Simulation summary

the third transition state in the aqueous cleavage of the Hf-O bond of Hf(OSiH3)2(OH)-OSiH3 (a cluster model of a silicate of Hf) by HF, 3 further explicit waters, etchant at 1 mol/L, a path on which the metal first binds the new group; at this point: Hf-O breaks by B3LYP-D4/C-PCM -> Hf–O distance to the leaving group 2.906 angstrom, imag. freq. (abs. value) 82 cm⁻¹